Crystal, Space group, Theory, Result
europium iridium aluminum silicide (EuIrAl₄Si₂), P4/mmm, r²SCAN, N(E_F) with SOC 0.27 per eV per atom
Mg3Au4Ga, P4/mmm, r²SCAN, N(E_F) with SOC 0.25 per eV per atom
Ba-Au-Ga compound BaAuGa₂, Cmcm, r²SCAN, N(E_F) with SOC 0.40 per eV per atom
HfZrTi2N4, P2/m, r²SCAN, N(E_F) with SOC 0.39 per eV per atom; cohesive energy with SOC 6.89 eV/atom
Ti4TaIr5, P4/mmm, r²SCAN, N(E_F) with SOC 0.75 per eV per atom; cohesive energy with SOC 6.68 eV/atom
rhodium platinum boride (Rh₃Pt₃B₂), Cmcm, r²SCAN, N(E_F) with SOC 0.66 per eV per atom; cohesive energy with SOC 5.67 eV/atom
Sc-Ir-Al compound Sc₂IrAl, P4/mmm, r²SCAN, N(E_F) with SOC 0.53 per eV per atom; cohesive energy with SOC 5.29 eV/atom
Y-Cu-Sn compound YCu₂Sn₂, P2₁/m, r²SCAN, N(E_F) with SOC 0.29 per eV per atom